Computed values

crystal & symmetry & system & method & remark & Ta 4f XPS chemical shift vs. Ta on the Si site (q = +1) [eV] & Ta 4f initial-state CLS vs. Ta_Si (q = +1) [eV] & final-state screening term in ΔE_B(Ta 4f) relative to Ta_Si(q = +1) [eV] \\
\hline
4H-carborundum & No. 186 & Ta_i defect, 4H polytype, charge -1, atom: Ta with 6 C at 2.21 to 2.38 Å and 6 Si at 2.27 to 2.41 Å, part of the defect & r2SCAN ΔSCF & such values missed their lab check, which had only other elements; the frozen core may make Ta's shifts 10 to 20% too large & -4.71 & -4.41 & -0.30 \\